First-principles data

[r2SCAN meta-GGA] AlN (P6_3mc), periodically ordered alloy containing 1 Bi_N per 8 N lattice sites, wurtzite structure, neutral Al8N7Bi cell of symmetry P3m1 (remark: good to about 1 Å³): volume change per Bi atom relative to the pure host = 29.2 Å^3